DFT results

C4H6Mn2O6 [P21/c], (010) surface, ending in H2O over O, from the bulk band edges by DFT-HSE06 → ionization energy 5.55 eV
PdCuBiS3(001) surface [P2_12_12_1], terminated by Cu over 2 S, from the bulk band edges by DFT-r2SCAN → ionization energy 5.23 eV
In2TeS2(110) surface [I4_1md], terminated by In over half a plane of S and Te, from the bulk band edges by DFT-HSE06 → ionization energy 6.08 eV
Mg2Ge2As3P(110) surface [C2], terminated by half a plane of As over Mg, from the bulk band edges by DFT-r2SCAN → ionization energy 4.83 eV